Calculated properties

DFT-r2SCAN gives CuP4 (space group P21/c) a plasma energy ħω_p of 3.00 eV, an RMS Fermi velocity of 4.35 ×10⁵ m/s, a ρ·λ of 25.8 ×10⁻¹⁶ Ω m², a lowest free-carrier plasma energy of 2.76 eV, a largest principal value of ω_p of 3.26 eV and a ρλ product along the best axis of 22.7 ×10⁻¹⁶ Ω m². DFT-r2SCAN gives TiTa₂Nb (space group F4̄3m, cubic) a plasma energy ħω_p of 7.04 eV, an RMS Fermi velocity of 4.89 ×10⁵ m/s, a ρ·λ of 5.17 ×10⁻¹⁶ Ω m² and a transport spin polarisation of 17 %. r2SCAN+rVV10 predicts that Sr₈Ga₂O (space group C2/m, monoclinic) has a plasma energy ħω_p of 1.31 eV, an RMS Fermi velocity of 2.35 ×10⁵ m/s, a ρ·λ of 76.5 ×10⁻¹⁶ Ω m², a lowest free-carrier plasma energy of 0.60 eV, a largest principal value of ω_p of 1.66 eV and a ρλ product along the best axis of 53.7 ×10⁻¹⁶ Ω m². DFT-r2SCAN predicts that La2Ni4InSb3 (space group P-4m2) has a plasma energy ħω_p of 3.96 eV, an RMS Fermi velocity of 4.92 ×10⁵ m/s, a ρ·λ of 16.5 ×10⁻¹⁶ Ω m², a lowest free-carrier plasma energy of 3.27 eV, a largest principal value of ω_p of 4.26 eV and a ρλ product along the best axis of 14.2 ×10⁻¹⁶ Ω m².